| compound | case | theory | remark | ΔEf, charge state +1 [eV] |
|---|---|---|---|---|
| V_Ga near the Si₃N₄/Al₀.₂₅Ga₀.₇₅N interface on the polar faces of Al₀.₂₅Ga₀.₇₅N | 5.8 Å into the Al0.25Ga0.75N from interface 1, the metal face, (0001), of Al0.25Ga0.75N against Si3N4, at a site bonded to 4 N, Fermi level at the VBM of Al0.25Ga0.75N, against α-Ga | DFT-r2SCAN | one site in one model; a broken-symmetry spin state; not checked against measurements | 8.07 |